First-principles data

Task: estimate the optB88-vdW result for SrNi2Ga2 [Fddd] (remark: doubtful: it includes the strain energy of another functional's geometry).
Answer: ΔE (vs. I4/mmm phase) -15.66 meV/atom

Q: What does HSE06 give for CaNi2Sb2 [P4/nmm, #129] (remark: doubtful: it includes the strain energy of another functional's geometry)?
A: The ΔE (vs. I4/mmm phase) is -9.79 meV/atom.

Task: estimate the SCAN result for SnTe [F-43m] (remark: doubtful: it includes the strain energy of another functional's geometry).
Answer: ΔE (vs. I4/mmm phase) 245.2 meV/atom

Q: What does PET-OMat-S (machine-learned potential) give for NbSn [R-3m, #166]?
A: The ΔE (vs. I4/mmm phase) is 123.9 meV/atom.

Q: What does OFR2 give for Rh2Al3 [P-3m1, #164] (remark: doubtful: it includes the strain energy of another functional's geometry)?
A: The ΔE (vs. I4/mmm phase) is 33.50 meV/atom.

Q: What does LDA give for Ta3Mo4 [I4mm] (remark: doubtful: it includes the strain energy of another functional's geometry)?
A: The ΔE (vs. I4/mmm phase) is 48.45 meV/atom.

Q: What does r2SCAN+D4 give for HgF [Fm-3m, #225] (remark: doubtful: it includes the strain energy of another functional's geometry)?
A: The ΔE (vs. I4/mmm phase) is 420.2 meV/atom.

Task: estimate the PBEsol+D3 result for CaC2 [P-1] (started as P-1 (form 1)) (remark: doubtful: it includes the strain energy of another functional's geometry).
Answer: ΔE (vs. I4/mmm phase) -0.64 meV/atom

Task: estimate the vdW-DF-C09 result for Ag2Cu5 [R-3m, #166] (remark: doubtful: it includes the strain energy of another functional's geometry).
Answer: ΔE (vs. I4/mmm phase) 49.97 meV/atom

Task: estimate the LDA result for rock-salt SnSe [Fm-3m, #225].
Answer: ΔE (vs. I4/mmm phase) -60.85 meV/atom

Task: estimate the HSE06 result for Li4Zn3 [P6/mmm, #191] (remark: doubtful: it includes the strain energy of another functional's geometry).
Answer: ΔE (vs. I4/mmm phase) -35.50 meV/atom

Task: estimate the PET-OMAD-S (machine-learned potential) result for hcp In [P63/mmc] (remark: doubtful).
Answer: ΔE (vs. I4/mmm phase) 10.58 meV/atom

Task: estimate the RPA@r2SCAN result for HfPd2Cu [P4/mmm, #123].
Answer: ΔE (vs. I4/mmm phase) 56.05 meV/atom